NbCrO4 in I41md, #109, gap: HSE06, wavelength: 193, thickness: 500
functional: r2SCAN+U with independent particles and HSE06's gap
α(193 nm): 85.18 per μm
maximum theoretical power conversion efficiency (PCE) of a solar absorber layer 500 nm thick: 0.3 %
ion-clamped dielectric constant within the independent-particle approximation (IPA): 5.35
Abbe number: 20.2